{"formula": "indium telluride InTe3", "sg": "Cmcm, #63", "xc": "r²SCAN+rVV10", "elastic constant C11 [GPa]": 74.7, "elastic constant C12 [GPa]": 19.8, "elastic constant C13 [GPa]": 58.4, "elastic constant C22 [GPa]": 45.7, "elastic constant C23 [GPa]": 17.8, "elastic constant C33 [GPa]": 74.4}
{"formula": "strontium erbium selenide SrEr2Se4", "sg": "Pnma, #62", "xc": "r²SCAN+rVV10", "elastic constant C44 [GPa]": 39.0, "elastic constant C55 [GPa]": 24.3, "elastic constant C66 [GPa]": 29.1}
{"formula": "potassium zirconium tin selenide K2ZrSnSe4", "sg": "P2/m, #10", "xc": "r²SCAN+rVV10", "elastic constant C44 [GPa]": 27.2, "elastic constant C55 [GPa]": 26.3, "elastic constant C66 [GPa]": 33.0, "elastic constant C15 [GPa]": -8.7, "elastic constant C25 [GPa]": 12.8, "elastic constant C35 [GPa]": -0.7}
{"formula": "nickel palladium oxide Ni2PdO4", "sg": "Cmmm, #65", "xc": "r²SCAN+U", "elastic constant C11 [GPa]": 193, "elastic constant C12 [GPa]": 87.9, "elastic constant C13 [GPa]": 98.2, "elastic constant C22 [GPa]": 253, "elastic constant C23 [GPa]": 90.9, "elastic constant C33 [GPa]": 325}
{"formula": "intermetallic ScPdPtCu", "sg": "I-4m2, #119", "xc": "r2SCAN", "elastic constant C11 [GPa]": 220, "elastic constant C12 [GPa]": 126, "elastic constant C13 [GPa]": 141, "elastic constant C33 [GPa]": 212, "elastic constant C44 [GPa]": 79.7, "elastic constant C66 [GPa]": 83.1}
{"formula": "intermetallic SrMnAl11", "sg": "C2/m, #12", "xc": "r2SCAN", "elastic constant C46 [GPa]": -5.9}
{"formula": "La2Ag2O2TeS", "sg": "P4mm", "xc": "r2SCAN", "elastic constant C11 [GPa]": 144, "elastic constant C12 [GPa]": 49.1, "elastic constant C13 [GPa]": 50.6, "elastic constant C33 [GPa]": 88.5, "elastic constant C44 [GPa]": 30.9, "elastic constant C66 [GPa]": 43.7}
{"formula": "CaMnOSe", "sg": "Cmc21, #36", "xc": "r2SCAN", "elastic constant C11 [GPa]": 111, "elastic constant C12 [GPa]": 53.9, "elastic constant C13 [GPa]": 32.8, "elastic constant C22 [GPa]": 93.9, "elastic constant C23 [GPa]": 40.3, "elastic constant C33 [GPa]": 128}
{"formula": "intermetallic SrRhZn2", "sg": "Cmcm, #63", "xc": "r2SCAN", "elastic constant C11 [GPa]": 109, "elastic constant C12 [GPa]": 26.7, "elastic constant C13 [GPa]": 54.0, "elastic constant C22 [GPa]": 78.7, "elastic constant C23 [GPa]": 29.2, "elastic constant C33 [GPa]": 75.8}
{"formula": "NbCo2Al3", "sg": "P4/mmm", "xc": "r2SCAN", "elastic constant C11 [GPa]": 307, "elastic constant C12 [GPa]": 91.7, "elastic constant C13 [GPa]": 111, "elastic constant C33 [GPa]": 256, "elastic constant C44 [GPa]": 141, "elastic constant C66 [GPa]": 101}
{"formula": "Sr8BiSb5", "sg": "I-4", "xc": "r²SCAN+rVV10", "elastic constant C16 [GPa]": -1.8}
{"formula": "scandium manganese silicide Sc3MnSi3", "sg": "C2/m, #12", "xc": "r2SCAN", "elastic constant C11 [GPa]": 194, "elastic constant C12 [GPa]": 58.3, "elastic constant C13 [GPa]": 43.2, "elastic constant C22 [GPa]": 183, "elastic constant C23 [GPa]": 64.6, "elastic constant C33 [GPa]": 211}
{"formula": "intermetallic PrPtSn", "sg": "Pnma, #62", "xc": "r2SCAN", "elastic constant C11 [GPa]": 157, "elastic constant C12 [GPa]": 58.6, "elastic constant C13 [GPa]": 71.4, "elastic constant C22 [GPa]": 174, "elastic constant C23 [GPa]": 104, "elastic constant C33 [GPa]": 162}
{"formula": "strontium chromium nitride Sr3CrN4", "sg": "Pbca, #61", "xc": "r2SCAN", "elastic constant C44 [GPa]": 20.4, "elastic constant C55 [GPa]": 46.4, "elastic constant C66 [GPa]": 35.2}
{"formula": "indium tin sulfide In2Sn2S3", "sg": "C2/c, #15", "xc": "r²SCAN+rVV10", "elastic constant C44 [GPa]": 25.4, "elastic constant C55 [GPa]": 26.5, "elastic constant C66 [GPa]": 24.4, "elastic constant C15 [GPa]": -10.4, "elastic constant C25 [GPa]": 2.6, "elastic constant C35 [GPa]": -6.1}
{"formula": "C11H12Cl2", "sg": "P-1", "xc": "r²SCAN+rVV10", "elastic constant C11 [GPa]": 20.0, "elastic constant C12 [GPa]": 8.5, "elastic constant C13 [GPa]": 5.9, "elastic constant C22 [GPa]": 21.4, "elastic constant C23 [GPa]": 4.4, "elastic constant C33 [GPa]": 19.8}
{"formula": "beta-Cu5O2(SeO3)2Cl2", "xc": "r2SCAN", "elastic constant C11 [GPa]": 63.9, "elastic constant C12 [GPa]": 29.0, "elastic constant C13 [GPa]": 36.1, "elastic constant C22 [GPa]": 37.8, "elastic constant C23 [GPa]": 25.7, "elastic constant C33 [GPa]": 92.6}
{"formula": "TaCoNiPt", "sg": "Pmmm", "xc": "r2SCAN", "elastic constant C11 [GPa]": 335, "elastic constant C12 [GPa]": 179, "elastic constant C13 [GPa]": 181, "elastic constant C22 [GPa]": 344, "elastic constant C23 [GPa]": 185, "elastic constant C33 [GPa]": 415}
{"formula": "La(SH)2Br", "sg": "P21/m", "xc": "r2SCAN", "elastic constant C46 [GPa]": 1.4}
{"formula": "sodium iridium hydride Na3IrH6", "sg": "Pnma, #62", "xc": "r2SCAN", "elastic constant C44 [GPa]": 20.6, "elastic constant C55 [GPa]": 17.5, "elastic constant C66 [GPa]": 12.4}
{"formula": "intermetallic YbFe4Al8", "sg": "I4/mmm, #139", "xc": "r2SCAN", "elastic constant C11 [GPa]": 270, "elastic constant C12 [GPa]": 29.4, "elastic constant C13 [GPa]": 39.8, "elastic constant C33 [GPa]": 260, "elastic constant C44 [GPa]": 67.9, "elastic constant C66 [GPa]": 71.1}
{"formula": "BaPt(PO4)2", "sg": "C2/m, #12", "xc": "r2SCAN", "elastic constant C11 [GPa]": 104, "elastic constant C12 [GPa]": 43.3, "elastic constant C13 [GPa]": 28.3, "elastic constant C22 [GPa]": 213, "elastic constant C23 [GPa]": 87.1, "elastic constant C33 [GPa]": 133}
{"formula": "intermetallic Ca2AlSn", "sg": "P21/m, #11", "xc": "r2SCAN", "elastic constant C44 [GPa]": 35.4, "elastic constant C55 [GPa]": 21.6, "elastic constant C66 [GPa]": 32.7, "elastic constant C15 [GPa]": -8.0, "elastic constant C25 [GPa]": 0.2, "elastic constant C35 [GPa]": 1.2}
{"formula": "intermetallic Y5Ga2Bi2", "sg": "Cmce, #64", "xc": "r²SCAN+rVV10", "elastic constant C44 [GPa]": 34.5, "elastic constant C55 [GPa]": 44.4, "elastic constant C66 [GPa]": 17.2}